| Crystal | Space group | Method | Electronic density of states near the Fermi level (within about 0.2 eV) [states/eV per atom] |
|---|---|---|---|
| Mg2Al | P63/mmc | LDA (VWN)+SOC | 0.424 |